DFT results

## V<sub>2</sub>MgO<sub>6</sub>(010) surface in #12, film thickness 3.5 Å
PET-MAD-S 1.6 (machine-learned potential) results
γ<sub>surf</sub>: 0.4 J/m2

## TiY<sub>3</sub>O<sub>6</sub> in #189, P<sub>O</sub> (next to 2 Ti), P doping level: 8.33%
DFT-PBEsol results
mean density of states in a window of roughly ±0.4 eV centred on E<sub>F</sub>: 0.370 states/eV per atom
spin polarization ratio near the Fermi energy: 23.56 %
M<sub>tot</sub> per cell: 0.643 Bohr magnetons
maximum atom-resolved spin moment: 0.241 Bohr magnetons